| Compound | Space group | System | Theory | Electron affinity [eV] |
|---|---|---|---|---|
| 3R-AgO2Sc (11-20) surface | - | 6.4 Å thick film | HSE | 2.1 |
| MgIn2Se4 (magnesium indium selenide) | I-42m | (101) surface plane, 5.2 Å thick film | GGA-PBEsol | 4.7 |
| Mg2ZnN2 | C2/m | (100) surface, 13.9 Å film | HISS | 3.0 |
| CsH6KSi (110) surface | F-43m | 11.4 Å thick film | HSE | 1.7 |
| LaNiBi | F-43m | (110) surface, 9.4 Å film | r²SCAN+rVV10 | 3.0 |
| CrCuO3SSr2 (100) surface | P4/nmm | 9.7 Å thick film | r²SCAN+rVV10 | 2.1 |
| BaO8TiV2 (10-10) surface | P-3m1 | 9.5 Å thick film | r²SCAN | 4.8 |
| Ge4MnSe5 | - | (100)-oriented film, approx. thickness 9 Å, Sn instead of the outermost Ge | GGA-PBEsol | 3.5 |
| CdMg2S5Zn2 (100) surface | I-4m2 | 3.9 Å thick film | r²SCAN+D3(BJ)-ATM | 3.2 |
| Bi2GeS4 | R-3m | nanosheet, 1 monolayer | HLE17 | 6.1 |
| AgScTe2 (100) surface | P-421m | 13.4 Å thick film | r²SCAN | 4.8 |
| ZnP2 (zinc diphosphide) | Pna21 | (100) surface plane, 4.6 Å thick film | GGA-PBEsol | 3.6 |
| Ag2GeS2Se (100) surface | Cmc21 | 17.7 Å thick film | GGA-PBEsol | 4.6 |
| IrO6PoRb (11-20) surface | P312 | 5.5 Å thick film | mBEEF | 5.9 |
| Cl3HgTl (100) surface | Pnma | 9.1 Å thick film | r²SCAN | 3.8 |
| ZnAlAsS | R3m | (11-20) surface, 9.8 Å film | r²SCAN+rVV10 | 3.9 |
| CdK2SiTe4 | - | (100)-oriented film, ≈13-Å-thick layer, indices in the ordered crystal's lattice basis | GGA-PBEsol | 4.0 |
| LuS2Tl (11-20) surface | R-3m | 3.9 Å thick film | r²SCAN | 3.0 |
| Ba2H2Te (101) surface | I4/mmm | 12.4 Å thick film | HSE | 0.7 |
| Hf3TiS8 | R-3m | sheet, 2 layers | LDA | 5.8 |
| KScTi2O6 | C2/c | (001) surface, 11.7 Å film | WC | 2.3 |
| ordered Ba0.5Ca0.5As (11-20) surface | P-6m2 | 9.4 Å thick film | HSE | 2.5 |
| OSr2Te (110) surface | Cmcm | 16.2 Å thick film | HISS+SOC | 2.3 |
| AlInSrTe4 | - | (100)-oriented film, slab thickness of about 12 Å, indexed in the ordered cell, Te atoms nearest the surface replaced with Se | GGA-PBEsol | 4.3 |
| Ge3Si | Pmc21 | (010) surface, 6.9 Å film, hydrogen-capped | LDA | 3.6 |
| ordered In0.8Ga0.2As (100) surface | I-4 | 14.2 Å thick film | r²SCAN | 3.8 |
| CuInSTe | Cc | (010) surface, 12.4 Å film | WC | 4.1 |
| Cd2Se3Zn (11-20) surface | P3m1 | 4.2 Å thick film | r²SCAN+rVV10 | 3.6 |
| Al2Ga3N2Sb3 (010) surface | Cm | 3.8 Å thick film | r²SCAN | 3.5 |
| ordered AlP0.8As0.2 (010) surface | Cm | 5.8 Å thick film | GGA-PBEsol | 5.2 |
| BaZrO3 (barium zirconate) | R-3c | (11-20) surface plane, 11.8 Å thick film | GGA-PBEsol | 2.5 |
| SSeW | Pnma | nanosheet, 3L | rVV10 | 4.0 |